Computed values

When a zinc–copper defect pair (Zn_{Si}–Cuᵢ) in diamond cubic Si (charge 0, spin 1/2, about Cs symmetry, nucleus: Si with 4 Si at 2.35 to 2.36 Å, 3.81 Å from the atom with the most spin, mean of 2 alike) is calculated with DFT-HSE06, the N↑ − N↓ in the atom's Voronoi cell is 0.016 electrons, the l = 0 projected spin population in the atom's PAW sphere is 0.001 electrons and the local p-channel spin population (PAW-sphere projection) is 0.007 electrons.